First-principles data

1. adsorbate-free AlN(10-10), ordered monolayer of the alcohol C12H26O (R-OH → RO* + H*, R = dodecyl, H* on a surface anion), areal density 3.24 nm⁻², 1-molecule supercell: rev-vdW-DF2 number of gauche defects in the chains 0 per cell, mean number of surface anchoring bonds 1 per molecule, adsorbate oxygen to surface aluminum bond length 1.76 Å
2. adsorbate-free NiAl(110), ordered monolayer of the carboxylic acid C5H10O2 (R-COOH → RCOO* + ½ H2, R = butyl), areal density 4.33 nm⁻², 1-molecule supercell: rev-vdW-DF2 number of gauche defects in the chains 0 per cell, mean number of surface anchoring bonds 2 per molecule, avg. bond length, adsorbate O to substrate Al 1.90 Å
3. unmodified iridium (111), ordered monolayer of the alcohol C4H10O (R-OH → RO* + ½ H2, R = butyl), areal density 3.93 nm⁻², 1-molecule supercell: rev-vdW-DF2 number of gauche defects in the chains 0 per cell, mean number of surface anchoring bonds 1 per molecule, adsorbate oxygen to surface iridium bond length 2.00 Å
4. unmodified copper (100), ordered monolayer of the sulfonic acid C10H5F17O3S (R-SO3H → RSO3* + ½ H2, R = 1H,1H,2H,2H-perfluorodecyl), areal density 3.16 nm⁻², 1-molecule supercell: rev-vdW-DF2 number of gauche defects in the chains 0 per cell, mean number of surface anchoring bonds 4 per molecule, avg. bond length, adsorbate O to substrate Cu 2.21 Å
5. (001) face of bare monoclinic HfO2, ordered monolayer of the phosphonic acid C11H26NO3P (R-PO(OH)2 → RPO3H* + H*, R = 11-aminoundecyl, H* on a surface anion), areal density 2.53 nm⁻², 2-molecule supercell: rev-vdW-DF2 (remark: protons moved, so the layer isn't quite the equation's product; includes a rearrangement of the surface) number of gauche defects in the chains 0 per cell, mean number of surface anchoring bonds 4 per molecule, avg. bond length, adsorbate O to substrate Hf 2.25 Å
6. adsorbate-free RuO2(110), ordered monolayer of the phosphonic acid C18H39O3P (R-PO(OH)2 → RPO3H* + H*, R = octadecyl, H* on a surface anion), areal density 3.4 nm⁻², 2-molecule supercell: rev-vdW-DF2 (remark: r2SCAN+rVV10's magnetism here may be an artefact; a proton has passed between the heads, so the equation gives their average form; without spin, though the layer may be magnetic) number of gauche defects in the chains 0 per cell, mean number of surface anchoring bonds 1.5 per molecule, avg. bond length, adsorbate O to substrate Ru 2.05 Å
7. bare tetragonal SrTiO3(001), SrO-ended, ordered monolayer of the sulfonic acid C4H10O3S (R-SO3H → RSO3* + H*, R = butyl, H* on a surface anion), areal density 3.3 nm⁻², 1-molecule supercell: rev-vdW-DF2 number of gauche defects in the chains 0 per cell, mean number of surface anchoring bonds 4 per molecule, avg. bond length, adsorbate O to substrate Sr 2.73 Å